Crystal  Space group  Case  Method  Remark  Result
chromium tetrafluoride (1 1 0) surface  #15  F-terminated, with F, F, F, F and F beneath, from the bulk band edges  r2SCAN+U+rVV10  -  electron affinity χ 8.1 eV
In<sub>2</sub>Se<sub>4</sub>Sr  #70  In on the Se site, site 32h at 0.02 0.25 0.59, in the growth that favours it most  r2SCAN+rVV10 with HSE06 band edges  further charges may be stable  defect formation enthalpy with the Fermi energy at midgap 1.79 eV